* Al₂IrNb (P4/mmm, #123): PET-MAD-S 1.6 (machine-learned potential) mean atomic volume 15.1 Å3/atom